First-principles data

HSE06 on r2SCAN geometries predicts that Ni substituting for Ga at a c-type threading screw dislocation (TSD) in GaN (P6_3mc) (Burgers vector b = [0001], ξ ∥ [0001], most stable core structure found, defect spacing of 10.4 Å along the dislocation line) (remark: the same calculation in r2SCAN missed its lab check in Si) has a segregation energy to the dislocation with EF at VBM + 1.36 eV, sign chosen so that positive means attraction of 2.67 eV and a segregation energy to the dislocation with EF at VBM + 3.07 eV, sign chosen so that positive means attraction of 1.49 eV.

optB88-vdW//rev-vdW-DF2 predicts that the Langmuir–Hinshelwood step Al(N(CH3)2)3* + TiBr4* → Al(N(CH3)2)3Br* + TiBr3* on the Al-terminated Al3Ti(110) slab (remark: this method puts whole depositions too far uphill; the program warned about an electronic state) has a reaction energy at infinite separation of the adsorbed species of 0.37 eV.

B3LYP-D4/C-PCM predicts that the intermediate in the aqueous cleavage of the Si-N bond of Si(OH)3-NH2 (a cluster model of silicon nitride) by F⁻ with NH4⁺ (3 further explicit waters, etchant at 1 mol/L, its parts already together, associative path; at this point: adduct) has a Si-N bond distance (bond to the leaving group) of 1.963 angstrom, a silicon–fluorine distance in the new bond of 1.706 angstrom and an angle between the newly formed bond and the leaving-group bond of 178 °.

r2SCAN + Landauer transport predicts that an asymmetric Σ75 (3 -4 0)/(2 -11 10) coincidence site lattice boundary of 52.2° misorientation in CsCl-type IrAl with Al substituted for Ir (areal antisite concentration of 2.98 nm⁻², lowest-energy geometry obtained) (remark: this method missed its lab check on pure metals' clean boundaries; a lower structure may exist; may not be converged) has an ASR (area-specific resistance) of 9.63 fΩ m², a ⟨R⟩ for electrons impinging from the (3 -4 0) grain of 74.7 %, a ⟨R⟩ for electrons impinging from the (2 -11 10) grain of 75.0 % and an area-normalized Landauer conductance of 0.07772 ×10¹⁵ S/m².

ωB97M-V//ωB97X-D3(BJ) predicts that the gas-phase dissociation MnMe⁺ → Mn + CH3⁺ (remark: not checked against measurements) has a ΔE of dissociation at 0 K of 4.33 eV.

r2SCAN+rVV10 predicts that the reaction SiMe3Cl → SiC3H9* + Cl* (SiMe3Cl = chlorotrimethylsilane) on a-Al2O3 (7.2 OH/nm²) (1.11 nm² periodic slab model) (remark: this method missed its lab check on barriers; one patch of a glass that a learned potential made; the slab has a lower form) has an activation barrier from the adsorbed state of 0.72 eV and a transition-state energy relative to the separated reactants of 0.02 eV.

DFT (LDA) gives wurtzite AlN with Sc on 41.7% of the cation sites, with the dopants filling whole columns along c (stress-free, Al28Sc20N48 cell) (remark: the same calculation in r2SCAN+rVV10 missed its lab check) a high-frequency dielectric constant perpendicular to the c axis of 5.61 and an electronic dielectric constant along [0001] of 5.92.

RPBE//rev-vdW-DF2 gives the reaction AlH(Me-amd)* → Al(Me-amd)* + H* on Ir(111) (Me-amd: N,N'-dimethylacetamidinate) (remark: this method puts whole depositions too far uphill; a bond is so stretched that an adsorbate may be little more than its pieces) a reaction energy at infinite separation of the adsorbed species of 0.11 eV.

rev-vdW-DF2 predicts that an ordered monolayer of the carboxylic acid C7H6O2 (R-COOH → RCOO* + ½ H2, R = phenyl) on pristine (0001) facet of Ru (coverage 3.17 molecules nm⁻², 1 per surface cell) (remark: this kind of calculation missed its lab check) has a monolayer height, measured from the uncoated surface's highest atom to the molecules' highest atom with H omitted of 7.0 angstrom.

HSE06 ΔSCF on r2SCAN+rVV10 geometries gives a surface Hf atom (bonded to 5 O, and to O of the adsorbate; 0.9 Å below the adsorbate-free surface's top heavy atom; one of 2 alike) beside reacted EtOH (split into C2H5O (on Hf) and H (on O)) on bare monoclinic-phase HfO2 (001) substrate (surface coverage 0.95 nm⁻²) (remark: its lab check passed, but had no case like this; the surface is metastable, as it has a lower form; its calibration, in a metal, may not carry over; other products may be lower; less sure for a transition metal in a compound) an EB(Hf 4f7/2) (adsorbate-free surface E_vac = 0, calibrated to one experimental line) of 22.15 eV.

r2SCAN ΔSCF gives the (P_Si–P_Si) defect complex in beta-Si3N4 (charge -2, atom: P with 2 N at 1.79 to 1.80 Å and 1 Si at 2.23 Å, part of the defect) (remark: such values missed their lab check, which had only other elements) a ΔEB(P 2p) relative to P_Si (q = +1) of -6.61 eV, an initial-state contribution to the P 2p core-level shift relative to substitutional P on the Si site in charge state +1 of -6.31 eV and a final-state contribution to the P 2p core-level shift relative to P on the Si site in charge state +1 of -0.30 eV.

B3LYP-D4/C-PCM gives Si-N bond scission by aqueous H3PO4 in Si(NH2)2(OH)-NH2 (a model cluster for Si3N4) (3 extra explicit H2O, [etchant] = 1 M, associative pathway) (remark: this method missed its lab check; ωB97M-V's Si-N barriers are far below those from measured etch rates) a rise in G at 25 °C evaluated between the same two points as the ωB97M-V barrier of 32.9 kJ/mol.

DFT-r2SCAN gives the point defect H_N in wurtzite AlN (net charge -2, off-centre H in the optimised geometry, akin to an interstitial with an adjacent vacancy) (remark: its structure depends on the supercell's size) a closest H···Al contact distance among Al atoms adjacent to H or to its site before relaxation of 1.73 angstrom, a H–Al stretching force constant for the nearest Al among the neighbors of H and of its initial site of 4.0 eV/Å², a hydrogen–aluminum separation (2nd closest Al atom neighbouring H or its initial position) of 1.80 angstrom, a longitudinal force constant between H and the 2nd nearest of the Al atoms neighboring it or its starting site of 2.1 eV/Å², a 3rd shortest H–Al distance, counting neighbors of H and of its unrelaxed position of 1.92 angstrom and a k_stretch(H–Al) for the 3rd closest Al to H among those adjacent to it or to its initial site of 0.5 eV/Å².

ωB97X-D3(BJ) predicts that gaseous Te(SiMe3)F (name: fluoro(trimethylsilyl)tellurium) has a d(Te–Si) of 2.491 angstrom, a d(Te–F) of 1.936 angstrom and a θ(F–Te–Si) of 92 °.

a collision-limit estimate on CCSD(T)//PBE0-D3(BJ) gives the gas-phase reaction InHEt2 → InEt2 + H (remark: not checked against measurements) an upper bound on log10(k∞/s⁻¹) at 200 °C of -15.9, an upper bound on log10(k∞/s⁻¹) at 300 °C of -10.2 and an upper bound on log10(k∞/s⁻¹) at 400 °C of -6.2.

BEEF-vdW on rev-vdW-DF2 geometries predicts that an ordered monolayer of the phosphonic acid C6H7O3P (R-PO(OH)2 → RPO3* + H2, R = phenyl) on clean TiN(100) surface (coverage 3.74 molecules nm⁻², 1 per surface cell) (remark: this kind of calculation missed its lab check; such changes were mostly too negative) has a ΔΦ of 0.54 eV.